Calculated properties

r2SCAN+rVV10 gives bare Mo(110) following nitrogen adsorption, 7.2 × 10¹⁴ cm⁻² N added (simulation cell with a 0.84 nm² cross-section parallel to the surface) (remark: from a provisional projection) a ⟨ICOHP⟩ of intact Mo–Mo back bonds, before modification, surface Mo sites taking up 2 added N of -2.27 eV and a back-bond strength as mean ICOHP after modification, intact Mo–Mo bonds of surface Mo bonded to 2 added N of -1.69 eV.